DFT results

2H-MoSe2 (P63/mmc), Sn on Se's site
functional: DD-RSH-CAM
distance from the Sn atom to its nearest neighbour, Mo (charge 0): 2.90 Å
displacement of the Sn atom from the lattice site (charge 0): 0.51 Å
distance from the Sn atom to its nearest neighbour, Mo (charge -1): 2.84 Å
displacement of the Sn atom from the lattice site (charge -1): 0.44 Å